Computed values

Q: What does DD-r2SCAN give for K on Ga's site in β-Ga2O3 (C2/m) (on the Ga site with 6 O neighbours at a mean 2.00 Å, net spin 1 μB at charge -1 and 0 μB at charge -2) (remark: one charge is never the lowest (negative U); such barriers missed their lab check, and real ones can be far lower)?
A: The classical activation energy for electron capture at charge -1, from the CC diagram is 0.56 eV and the nonradiative electron capture barrier in the Marcus approximation, charge state -1 before capture is 0.65 eV.